Computed values

Task: estimate the SOGGA result for intermetallic MnCo2Al3 [#123].
Answer: lowest optical phonon at the zone centre (negative if imaginary) 172.1 cm⁻¹

Task: estimate the rigid-ion Morse (force field) result for Sr4ZnO5 (strontium zinc oxide) [#139].
Answer: volume 16 Å³/atom

Q: What does DFT-r2SCAN give for ZnAlBiTe (zinc aluminum bismuth telluride) [#160]?
A: The energy of formation is -0.3 eV/atom.

Q: What does DFT-HSE06 give for Cu3PSe4 [#215] (+0.5% (001) biaxial strain)?
A: The energy relative to the unstrained cell is 0.237 meV/atom and the mean in-plane stress, positive in tension is 0.360 GPa.

Task: estimate the PET-OMat-S (machine-learned potential) result for Hf2GaC (hafnium gallium carbide) [#166] (remark: without LO-TO splitting).
Answer: top optical phonon 587 cm-1

Task: estimate the EAM (force field) result for intermetallic Fe2PtPd [#65].
Answer: bulk modulus 194 GPa

Q: What does r2SCAN+D4 give for Sr2Mg2Ag4AlIn3 [Cm]?
A: The volume is 24 Å³/atom.

Q: What does DFT-HSE06 give for intermetallic Ca2CuGa [#225]?
A: The bulk modulus is 38 GPa.